Crystal	Symmetry	System	Method	Remark	a_iso(²³Na) [MHz]	Anisotropic ²³Na hyperfine constant b (A∥ = a + 2b) [MHz]
zinc-blende InP	F-43m	In-site Na, charge -1, spin 1/2, about C3v symmetry, nucleus: Na with 4 P at 2.66 to 2.79 Å, part of the defect, 2.79 Å from the atom with the most spin	PBEsol on HSE06 geometries	the isotropic part lacks core polarization	-1.50	4.99
low quartz (SiO2)	-	complex of Si-site Zr and the Na interstitial, charge 0, spin 1/2, about C1 symmetry, nucleus: Na with 6 O at 2.14 to 2.47 Å, part of the defect, 3.16 Å from the atom with the most spin	PBEsol on HSE06 geometries	this charge is never the stable one; the isotropic part lacks core polarization	20.1	0.49